At the r²SCAN+rVV10 level, a Ni substitutional on Cu (next to 8 Al and 3 Co) in IrCoCu2Al6 (P3m1, #156) (25% Ni) shows a density of states within about 0.4 eV of the Fermi level of 0.331 states/eV per atom. At the v2-sregTM level, a P substitutional on N (4-fold site) in Nb4N5 (I4/m, #87) (5% P) shows a density of states within about 0.4 eV of the Fermi level of 0.284 states/eV per atom. At the r2SCAN level, a neutral O interstitial in Rh3PtGa2 (P2/m) (24-atom cell) shows a density of states within about 0.4 eV of the Fermi level of 0.644 states/eV per atom. According to r2SCAN, an Au substitutional on W in β-tungsten diphosphide (8.33% Au) (remark: doubtful: the average over energy may be far from the value at the Fermi level itself, and can even change the other way) has a density of states within about 0.4 eV of the Fermi level of 0.210 states/eV per atom.